First-principles data

[r²SCAN+U shifted to the HSE06 gap] iron tetrafluoride (FeF4) [P212121]: refractive index in the long-wavelength limit = 1.87, optical dielectric constant = 3.50, RI at 589 nm = 1.98, birefringence Δn at long wavelengths = 0.042, birefringence value (Δn) at λ = 589 nm = 0.041, Abbe number (ν_d) = 9.5
[r2SCAN meta-GGA] Y3Au [Pnma]: stiffness coefficient c44 = 13.1 GPa, stiffness coefficient c55 = 24.3 GPa, stiffness coefficient c66 = 26.0 GPa
[r2SCAN meta-GGA] Mg2IrGe2 [P4/mbm]: visible light transmission (VLT) through a 10 nm film = 29 %, width of the hyperbolic frequency range = 0.00 eV, avg. Im ε_inter for λ from 800 to 2500 nm = 8.7
[r2SCAN meta-GGA] Mg2Co3Ga5 [C2/c]: Bader partial charge averaged over Mg sites = 1.58 e, Bader partial charge averaged over Co sites = -0.74 e, Bader partial charge averaged over Ga sites = -0.19 e
[r²SCAN+rVV10] Ag4Te2SeS5 [Amm2]: occupied Se 4p band centre relative to E_F = -2.90 eV, S 3p electron count per atom (filled states) = 4.6, occupied S 3p band centre relative to E_F = -3.53 eV
[r2SCAN meta-GGA] Zr3CoN [Cmcm]: density of states at the Fermi level = 0.43 per eV per atom
[r²SCAN+U shifted to the HSE06 gap] AcAl2CrO6 [C2/c]: direct absorption edge (α = 1 μm⁻¹) = 4.73 eV, theoretical absorption onset energy minus bandgap = 0.11 eV, direct absorption edge (α = 10 μm⁻¹) = 6.47 eV, absorption coefficient at 589 nm from direct transitions = 0.00 per μm, ideal solar cell efficiency η (thickness L = 0.5 μm, direct absorption) = 0.0 %
[r²SCAN+rVV10] C24H16N2 [Cm]: formation energy from the elements = 0.04 eV per atom
[r²SCAN+rVV10 shifted to the HSE06 gap] C12H12Cl2N2O3 [P-1]: theoretical absorption onset energy minus bandgap = 0.00 eV, direct absorption edge (α = 10 μm⁻¹) = 3.08 eV, absorption coefficient at 589 nm from direct transitions = 0.00 per μm, ideal solar cell efficiency η (thickness L = 0.5 μm, direct absorption) = 3.4 %
[r²SCAN+U] Tl2MnF6 [Fm-3m]: energy offset ΔE to the next same-spin valence band = 0.00 eV
[r2SCAN meta-GGA] MgZn5 [P6/mmm]: V_zz at the Mg nucleus = 0.76 ×10²¹ V/m², asymmetry parameter of the electric field gradient at Mg = 0.00, unsigned quadrupole coupling constant (QCC) of Mg = 3.65 MHz, maximum magnesium nuclear quadrupole resonance (NQR) frequency = 1.09 MHz
[r2SCAN meta-GGA] Mn2As3 [C2/m]: average Bader volume of Mn = 11.4 Å3, average Bader volume of As = 23.1 Å3